Crystal	Space group	Case	Functional	Valence band maximum below the vacuum level [eV]
AlInGa4P4As2(010)	No. 8	t_film = 17.8 Å	PBE+D3(BJ)	5.2